RPBE ΔSCF on r2SCAN+rVV10 geometries run on pristine Ta(110), surface Ta atom (bonded to 10 Ta, and to C of the adsorbate; level with the adsorbate-free surface's top heavy atom; one of 3 alike) beside intact adsorbed aniline, coverage 0.81 per nm² (remark: its lab check passed, but had no case like this) finished: Ta 4f7/2 binding energy (referenced to the Fermi level, calibrated to one measured line) = 21.98 eV, binding energy offset of the tantalum 4f7/2 photoemission peak from the substrate's own peak = 0.41 eV